First-principles data

formula & symmetry & theory & remark & magnetic moment per atom [μB/atom] \\
\hline
Ba2MoO5 & P1, no. 1 & hybrid DFT (HSE06) & - & 0.0 \\
Sr15CaCu8Ir8O48 & I-4 & r2SCAN+U & - & 0.0 \\
LaCu2Al4Si & Pmm2, no. 25 & r2SCAN+rVV10 & - & 0.0 \\
NaHf3Te6 & C2/m, no. 12 & r2SCAN+rVV10 & - & 0.0 \\
β-Sr2SiO4 & - & DFT (r2SCAN) & - & 0.0 \\
MnCuAl2 & P4/mmm & DFT (r2SCAN) & - & 0.0 \\
Sm3TmO6 & R-3 & hybrid DFT (HSE06) & 4f moments left out & 0.0 \\
Ti4N5 & I4/m, no. 87 & r2SCAN+rVV10 & - & 0.0 \\
Ta3Nb2Ru & C2/m, no. 12 & DFT (r2SCAN) & - & 0.0 \\
Hf24ZrGe7O64 & P-42m, no. 111 & DFT (r2SCAN) & - & 0.0 \\
orthorhombic TmCoO3 & - & r2SCAN+rVV10 & 4f moments left out & 0.0 \\
ZnP & Pbca & DFT (r2SCAN) & - & 0.0 \\
LaCu4Zn2 & Pnma, no. 62 & r2SCAN+rVV10 & - & 0.0 \\
BiSeCl & Pnma, no. 62 & r2SCAN+rVV10 & - & 0.0 \\
K3SbSe4 & R3c, no. 161 & DFT (r2SCAN) & - & 0.0 \\
Ti2Mn3Si & P6_3/mmc, no. 194 & DFT (r2SCAN) & the magnetic order is undecided & 0.2 \\
Sc8C5 & C2/m & r2SCAN+rVV10 & - & 0.0 \\
PbTe5O11 & C2/c & hybrid DFT (HSE06) & - & 0.0 \\
kesterite Cu2CdSnSe4 & I-4 & r2SCAN+rVV10 & - & 0.0 \\
Fe2Ge & P-62m, no. 189 & DFT (r2SCAN) & - & 1.5 \\
MgMo2O4 & Pnma & r2SCAN+U & - & 0.0 \\
Sr2Ca2MnFe3O12 & Pm, no. 6 & r2SCAN+U & - & 0.8 \\
ZrNb3Al2C2 & P3m1 & DFT (r2SCAN) & - & 0.0 \\
PbAc2I2 & P-3m1, no. 164 & r2SCAN+rVV10 & - & 0.0 \\